First-principles data

Task: estimate the r²SCAN result for Al4CO4 (Cmc21).
Answer: specific heat capacity at constant volume c_V (T = 298 K) 0.768 J/(g K)

Q: What does r2SCAN+rVV10 give for K4Y3SbSe8 (R-3m)?
A: The specific heat capacity at constant volume c_V (T = 298 K) is 0.328 J/(g K).

Task: estimate the r2SCAN+rVV10 result for BiZnO2F (P4mm).
Answer: specific heat capacity at constant volume c_V (T = 298 K) 0.322 J/(g K)

Task: estimate the r2SCAN+rVV10 result for Cs2SeBr4Cl2 (I4/mmm).
Answer: specific heat capacity at constant volume c_V (T = 298 K) 0.297 J/(g K)

Q: What does r2SCAN+U give for SrBiFeTiO6 (#146)?
A: The specific heat capacity at constant volume c_V (T = 298 K) is 0.404 J/(g K).

Task: estimate the r²SCAN result for CsBC3BrF9 (#198).
Answer: specific heat capacity at constant volume c_V (T = 298 K) 0.575 J/(g K)

Task: estimate the r²SCAN result for ZrIrSb (F-43m).
Answer: specific heat capacity at constant volume c_V (T = 298 K) 0.175 J/(g K)

Q: What does r2SCAN+rVV10 give for La2MgS4 (#62)?
A: The specific heat capacity at constant volume c_V (T = 298 K) is 0.374 J/(g K).

Q: What does r²SCAN give for MgSe2O7 (P-1)?
A: The specific heat capacity at constant volume c_V (T = 298 K) is 0.605 J/(g K).

Task: estimate the r2SCAN+rVV10 result for ThTe3 (#11).
Answer: specific heat capacity at constant volume c_V (T = 298 K) 0.159 J/(g K)

Q: What does r2SCAN+rVV10 give for ZnIn2Se2S2 (#1)?
A: The specific heat capacity at constant volume c_V (T = 298 K) is 0.315 J/(g K).

Task: estimate the r2SCAN+rVV10 result for CsNdS2 (#166).
Answer: specific heat capacity at constant volume c_V (T = 298 K) 0.278 J/(g K)

Task: estimate the r2SCAN+U result for K4MnMo4O15 (#147).
Answer: specific heat capacity at constant volume c_V (T = 298 K) 0.555 J/(g K)

Q: What does r²SCAN give for La(H2PO2)3 (#2)?
A: The specific heat capacity at constant volume c_V (T = 298 K) is 0.621 J/(g K).

Q: What does r2SCAN+rVV10 give for SiC2N6H12F6 (#12)?
A: The specific heat capacity at constant volume c_V (T = 298 K) is 1.20 J/(g K).

Q: What does r²SCAN give for Ca2BeGe2O7 (#113)?
A: The specific heat capacity at constant volume c_V (T = 298 K) is 0.615 J/(g K).

Task: estimate the r²SCAN result for La2TiS5 (#62).
Answer: specific heat capacity at constant volume c_V (T = 298 K) 0.376 J/(g K)

Q: What does r2SCAN+rVV10 give for GaSCl (Pmn21)?
A: The specific heat capacity at constant volume c_V (T = 298 K) is 0.488 J/(g K).

Task: estimate the r²SCAN result for Na(C2H5O2N)(NO3) (#9).
Answer: specific heat capacity at constant volume c_V (T = 298 K) 1.09 J/(g K)

Q: What does r2SCAN+rVV10 give for AgMnInTe3 (#8)?
A: The specific heat capacity at constant volume c_V (T = 298 K) is 0.220 J/(g K).

Task: estimate the r²SCAN result for LaY7O12 (C2/c).
Answer: specific heat capacity at constant volume c_V (T = 298 K) 0.427 J/(g K)

Task: estimate the r2SCAN+rVV10 result for grumiplucite (Bi2HgS4) (C2/m).
Answer: specific heat capacity at constant volume c_V (T = 298 K) 0.220 J/(g K)

Q: What does r²SCAN give for rock salt AgBr (#225)?
A: The specific heat capacity at constant volume c_V (T = 298 K) is 0.262 J/(g K).

Task: estimate the r²SCAN result for CaVTeO6 (P-31c).
Answer: specific heat capacity at constant volume c_V (T = 298 K) 0.525 J/(g K)